{"compound": "gaseous NS⁺", "system": "singlet, cation of: nitrogen monosulfide", "method": "ωB97X-D3(BJ)", "r(N-S) [Å]": 1.418}